Simulation summary

Compound, Functional, Remark, Conduction offset (film less substrate) [eV]
MgF2(110) with a Bi2GeTe4(0001) overlayer, r2SCAN+rVV10 with HSE06 band edges, this method missed its lab check, -3.53
Ca2GeO4(100) with a Bi2O2Se(112) overlayer, r2SCAN+rVV10 with HSE06 band edges, -, -2.62
PbSe(110) with a CdSnAs2(110) overlayer, r2SCAN+rVV10 with HSE06 band edges, -, -0.03
R-3m KBiS2(10-11) on P-3m1 HfS2(0001), r2SCAN+rVV10 with HSE06 band edges, this method missed its lab check, 0.88